DFT results

Calculations on beta-SrCN2 (space group R-3m) with the study of doping limits (r2SCAN+rVV10, against HSE06's band edges) yield an EC − EF at the n-type doping limit of -0.59 eV and a p-type dopability limit above the valence band edge of 1.11 eV.